Computed values

1. gray tin (elemental tin): PBE bulk modulus 37 GPa; vs expt.: bulk modulus = 42.6 GPa (α (diamond cubic))
2. tetragonal InBa2NbO6 (P4/mmm): SevenNet-0 (machine-learned potential) bulk modulus 128 GPa